- AlRhO3 (space group P63/mmc): r2SCAN ΔEf -2.12 eV/atom
- Ca2SmTaO6 (space group P21): r2SCAN K0 143 GPa
- orthorhombic Ti3C2N (space group Immm): linear response in r2SCAN electron-phonon coupling strength 0.38
- LiLaSn3Te5 (space group R3m): r2SCAN theoretical density 5.75 g/cm³, formation energy with respect to competing phases 27 meV/atom, E_coh 3.45 eV/atom
- ZnAl3 (space group Pm-3m), (100) surface: r2SCAN E_surf 1.01 J/m²
- CaHf6TiCo6PtSb7As (space group R3m): HSE06 (remark: k-mesh untested) aa component of the lattice thermal conductivity tensor at room temperature (phonon Boltzmann equation, DFT-HSE06) 7.25 W/m-K, b-axis lattice thermal conductivity at room temperature (HSE06, phonon BTE) 7.25 W/m-K, lattice thermal cond. κ_latt ∥ c (T = 300 K, HSE06, Boltzmann eq.) 1.33 W/m-K, isotopically pure mean κL at room temperature (HSE06, BTE) 5.32 W/m-K, lattice thermal conductivity along the most conductive direction at room temperature from the Boltzmann transport equation with HSE06 7.25 W/m-K
- trigonal copper antimony ditelluride (space group P3m1), temperature: 300, bands: hse06, carriers: holes, doping: 19: perturbation theory (r2SCAN) electronic contribution to the dielectric constant as entered in AMSET 34.0
- tetragonal Mn3AsN (space group P-4m2): r2SCAN highest magnetic moment on any atom 3.73 Bohr magnetons, magnetization 0.00 T, modulus of the electron spin polarization P(EF) 0.00 %, min(E_non-FM) − EFM -367 meV per magnetic atom
- AuCu3-type YbSn3, (211)-oriented surface: r2SCAN E_vac − EF 3.86 eV
- triclinic Hf3V4O16 (space group P-1), spin-paired calculation: r2SCAN+U mean atomic volume 12.5 Å³/atom
- Cu2SeS (space group R3m): r2SCAN+rVV10, from the Fermi surface average plasma frequency 3.69 eV
- BiSb3Te6 (space group C2/m): strained cells' stresses (r2SCAN+rVV10) longitudinal modulus M passed to AMSET 55 GPa
- tetragonal LiBa2GaP2S (space group I-4m2): r2SCAN net magnetization 0.00 Bohr magnetons per atom
- rhombohedral ScPb6As7 (space group R-3): revTPSS net magnetization 0.00 Bohr magnetons per atom
- Mo3Ir (space group Pm-3n), (211) surface: PBEsol E_surf 3.14 J/m²
- triclinic KBaPb2Hf2TiTaS12 (space group P1): r2SCAN ΔEf -1.42 eV/atom